## Ag2In2GeS6 [Cc]
r2SCAN, static, by perturbation theory results
maximum co-polarised NLO coefficient d in the static limit: 10.01 pm/V
powder-averaged static SHG coefficient: 7.87 pm/V

## orthorhombic InGaS₃ [#36]
r2SCAN, static, by perturbation theory results
maximum co-polarised NLO coefficient d in the static limit: 6.46 pm/V
powder-averaged static SHG coefficient: 5.32 pm/V

## Li2In2SiS6 [Cc]
r2SCAN, static, by perturbation theory results
maximum co-polarised NLO coefficient d in the static limit: 9.25 pm/V
powder-averaged static SHG coefficient: 4.87 pm/V

## hexagonal ErHSe [#187]
r2SCAN, static, by perturbation theory results
maximum co-polarised NLO coefficient d in the static limit: 10.24 pm/V
powder-averaged static SHG coefficient: 7.07 pm/V

## RbZnCl3 [Cmc21]
r2SCAN, static, by perturbation theory results
maximum co-polarised NLO coefficient d in the static limit: 1.11 pm/V
powder-averaged static SHG coefficient: 0.45 pm/V

## rhombohedral Pb₉(ClO₄)₂F₁₆ [#148]
the static χ⁽²⁾, static, by perturbation theory results
maximum co-polarised NLO coefficient d in the static limit: 0.00 pm/V
powder-averaged static SHG coefficient: 0.00 pm/V

## tetragonal ZnCN₂ [#119]
r2SCAN, static, by perturbation theory results
maximum co-polarised NLO coefficient d in the static limit: 1.50 pm/V
powder-averaged static SHG coefficient: 1.095 pm/V